DFT results

PtPd3S4 (No. 84), (121) slab, S termination above S and Pt by r²SCAN => surface energy γ 0.95 J/m²
RhCoSr2Si2 (No. 115) by r2SCAN+rVV10 => volume per atom 23.5 Å³ per atom
CaCo2O4 (Pnma), C on O's site, site 4c at 0.3 0.25 0.85, in the growth that favours it most by r2SCAN with HSE06 band edges (remark: further charges may be stable) => formation energy (EF = Eg/2) 5.93 eV
IrMn3 (No. 194), (10-11) slab, 2 Mn termination above MnIr by r²SCAN => local magnetic moment of the topmost Mn atoms 4.13 Bohr magnetons
Dy<sub>2</sub>O<sub>3</sub> (Ia-3, cubic), In at the Dy position, site 8a at 0 0 0 by r2SCAN with HSE06 band edges => zero-phonon energy for hole capture at a centre of charge -2 4.39 eV, E_rel (h⁺ capture at q = -2) 1.34 eV, average vibrational quantum for hole capture by a center of charge -2 42 meV, Huang–Rhys factor (lower bound) for hole capture in the -2 charge state 31.6, classical hole capture barrier (q = -2) 1.73 eV, vertical emission energy for radiative hole capture by the -2 state 3.05 eV
Ba4FeTaO8 (Cmmm), (111) surface, ending in O over 2 Ba by r2SCAN+U => scalar surface stress ½ Tr f (positive if tensile) 1.0 N/m
4H-SiC (No. 186), (C_Si + O_i) complex by r²SCAN (remark: C_Si–O_i(+3) can rearrange into a lower defect; the host may rearrange around C_Si–O_i(+3); C_Si–O_i can rearrange into a lower defect) => metastable transition level ε(2+/3+) measured from the VBM -0.16 eV
chalcopyrite ZnGeAs2, As_i by r2SCAN with HSE06 band edges => transition level ε(0/+) measured from the VBM 0.50 eV, transition level ε(0/+) measured down from the CBM 0.53 eV, transition level ε(-/0) measured from the VBM 0.70 eV, transition level ε(-/0) measured down from the CBM 0.34 eV
monoclinic ZrO2, (Al_Zr + N_O) complex by HSE06 (remark: Al_Zr–N_O(+6) has rearranged away from the named sites; Al_Zr–N_O(+6) may not be converged; the host may rearrange around Al_Zr(+1)) => binding energy of the complex (Al_Zr^+ + N_O^5+ ⇌ (Al_Zr–N_O)^6+, energy cost of separating the pair) 3.39 eV
In2SrS4 (No. 70), In_Sr, Wyckoff position 16f (0.12, 0.37, 0.12) by r2SCAN+rVV10 with HSE06 band edges => 0–0 transition energy for electron capture starting from charge state +1 1.75 eV, lattice relaxation energy for electron capture by the +1 charge state 0.50 eV, average phonon energy for electron capture in charge state +1 26 meV, Huang–Rhys factor (lower bound) for electron capture in the +1 charge state 19.5, classical barrier for nonradiative electron capture in the +1 charge state 0.77 eV, emission peak energy for radiative electron capture in charge state +1 1.25 eV
ordered Hf0.5Zr0.5O2 (No. 7), (La_Hf + Ti_Hf) complex, ordered alloy phase by r²SCAN (remark: the host may rearrange around La_Hf–Ti_Hf(+1); the host may rearrange around La_Hf(+1)) => binding energy of the complex (La_Hf^+ + Ti_Hf^0 ⇌ (La_Hf–Ti_Hf)^+, energy cost of separating the pair) 0.29 eV
Ga2GeSe (No. 122), Vac_Ga, at the allowed chemical potentials that minimize its formation energy by r2SCAN with HSE06 band edges => formation energy at the VBM for charge state +3 2.94 eV, formation energy at the VBM for charge state +2 2.47 eV, formation energy at the VBM for charge state +1 1.99 eV, formation energy at the VBM for charge state -1 2.54 eV, formation energy at the VBM for charge state -2 3.62 eV, formation energy at the VBM for charge state -3 4.92 eV